wurtzite AlN (space group P63mc), Ca on Al's site next to O on N's site, charge 0 by r2SCAN => N Bader charge (mean of 2 atoms, 3.5 Å from defect centre) -2.40 e, N Bader charge (mean of 2 atoms, 3.8 Å from defect centre) -2.40 e, QTAIM charge of a single Al atom 4.2 Å away from the defect centre 2.40 e